First-principles data

Crystal  Symmetry  Theory  Result
SrAg6Zn6  Immm  r2SCAN meta-GGA  EFG V_zz (Sr) -1.78 ×10²¹ V/m²; quadrupole asymmetry parameter for strontium 0.76; absolute value of the nuclear quadrupole coupling constant of strontium 13.1 MHz; highest nuclear quadrupole resonance frequency of strontium 2.08 MHz
Li5MnO4  P-1  r2SCAN+U  EFG V_zz (Mn) 5.98 ×10²¹ V/m²; quadrupole asymmetry parameter for manganese 0.11; absolute value of the nuclear quadrupole coupling constant of manganese 47.7 MHz; highest nuclear quadrupole resonance frequency of manganese 14.3 MHz
C13H15NO6  P2_1  r2SCAN+rVV10  EFG V_zz (N) -3.09 ×10²¹ V/m²; quadrupole asymmetry parameter for nitrogen 0.00; absolute value of the nuclear quadrupole coupling constant of nitrogen 1.53 MHz; highest nuclear quadrupole resonance frequency of nitrogen 1.15 MHz
K2BaCaSb2  Pmc2_1  r2SCAN+rVV10  EFG V_zz (Ba) 6.31 ×10²¹ V/m²; quadrupole asymmetry parameter for barium 0.06; absolute value of the nuclear quadrupole coupling constant of barium 36.0 MHz; highest nuclear quadrupole resonance frequency of barium 18.0 MHz; EFG V_zz (Ca) -1.26 ×10²¹ V/m²; quadrupole asymmetry parameter for calcium 0.89
Ca6Ag5Ga  Cmmm  r2SCAN meta-GGA  EFG V_zz (Ga) 2.32 ×10²¹ V/m²; quadrupole asymmetry parameter for gallium 0.07; absolute value of the nuclear quadrupole coupling constant of gallium 9.61 MHz; highest nuclear quadrupole resonance frequency of gallium 4.81 MHz
C4H4AgF4N2NbO  Cmce  r2SCAN+rVV10  EFG V_zz (O) 1.51 ×10²¹ V/m²; quadrupole asymmetry parameter for oxygen 0.59; absolute value of the nuclear quadrupole coupling constant of oxygen 0.936 MHz; highest nuclear quadrupole resonance frequency of oxygen 0.265 MHz; EFG V_zz (N) -7.60 ×10²¹ V/m²; quadrupole asymmetry parameter for nitrogen 0.49
C10H9AgF3N3O3S  P-1  r2SCAN+rVV10  EFG V_zz (Ag) 13.6 ×10²¹ V/m²; quadrupole asymmetry parameter for silver 0.51; EFG V_zz (S) 2.50 ×10²¹ V/m²; quadrupole asymmetry parameter for sulfur 0.27; absolute value of the nuclear quadrupole coupling constant of sulfur 4.20 MHz; highest nuclear quadrupole resonance frequency of sulfur 2.12 MHz
La2ScRh4Si3  P-4m2  r2SCAN meta-GGA  EFG V_zz (La) 7.13 ×10²¹ V/m²; quadrupole asymmetry parameter for lanthanum 0.98; absolute value of the nuclear quadrupole coupling constant of lanthanum 35.5 MHz; highest nuclear quadrupole resonance frequency of lanthanum 6.83 MHz; EFG V_zz (Sc) 3.31 ×10²¹ V/m²; quadrupole asymmetry parameter for scandium 0.00
MoCr4Al  F-43m  r2SCAN meta-GGA  EFG V_zz (Mo) 0.00 ×10²¹ V/m²; EFG V_zz (Cr) -3.90 ×10²¹ V/m²; quadrupole asymmetry parameter for chromium 0.00; absolute value of the nuclear quadrupole coupling constant of chromium 14.1 MHz; highest nuclear quadrupole resonance frequency of chromium 7.07 MHz; EFG V_zz (Al) 0.00 ×10²¹ V/m²
C12H16Br2CuN4O4  P2_1/c  r2SCAN+rVV10  EFG V_zz (Cu) -14.4 ×10²¹ V/m²; quadrupole asymmetry parameter for copper 0.23; absolute value of the nuclear quadrupole coupling constant of copper 76.8 MHz; highest nuclear quadrupole resonance frequency of copper 38.7 MHz; EFG V_zz (Br) -5.04 ×10²¹ V/m²; quadrupole asymmetry parameter for bromine 0.66
Hf4Ru5Ga  P4/mmm  r2SCAN meta-GGA  EFG V_zz (Ga) -4.17 ×10²¹ V/m²; quadrupole asymmetry parameter for gallium 0.00; absolute value of the nuclear quadrupole coupling constant of gallium 17.3 MHz; highest nuclear quadrupole resonance frequency of gallium 8.63 MHz
Ag5AlF8  I-4  r2SCAN meta-GGA  EFG V_zz (Al) -0.186 ×10²¹ V/m²; quadrupole asymmetry parameter for aluminum 0.00; absolute value of the nuclear quadrupole coupling constant of aluminum 0.659 MHz; highest nuclear quadrupole resonance frequency of aluminum 0.198 MHz